Calculated properties

formula, symmetry, case, method, remark, result
ordered Ba0.5Ca0.5Au, No. 225, "(110) surface plane, 8.0 Å thin film", r²SCAN, doubtful, density of states within about 0.2 eV of the Fermi level 0.744 states/eV per atom
Sr2Ca6Ir intermetallic, No. 225, "(111) surface plane, 13.0 Å thin film", optB88-vdW, doubtful, density of states within about 0.2 eV of the Fermi level 0.595 states/eV per atom
In6Sn intermetallic, No. 148, -, HSE, -, density of states within about 0.2 eV of the Fermi level 0.400 states/eV per atom
UCoAl intermetallic, No. 189, "(10-10) surface plane, 5.6 Å thin film", GGA-PBEsol, doubtful, density of states within about 0.2 eV of the Fermi level 1.833 states/eV per atom; largest spin moment on one atom 1.741 μB
SrMg2Ag4 intermetallic, No. 139, "(100) surface plane, 14.3 Å thin film", GGA-PBEsol, -, density of states within about 0.2 eV of the Fermi level 0.457 states/eV per atom
calcium gold tin nitride (Ca4AuSnN2), No. 38, -, BEEF-vdW, -, density of states within about 0.2 eV of the Fermi level 0.259 states/eV per atom
CaScTaIr2 intermetallic, -, "slab cut parallel to the (100) plane, thickness ≈ 9 Å, Cu substituted for the outermost Ir", GGA-PBEsol, -, density of states within about 0.2 eV of the Fermi level 0.871 states/eV per atom; spin polarisation near the Fermi level 4.39 %; largest spin moment on one atom 0.328 μB
vanadium tungsten nitride (V3W3N4), No. 99, "(110) surface plane, 4.1 Å thin film", HSE, -, density of states within about 0.2 eV of the Fermi level 0.328 states/eV per atom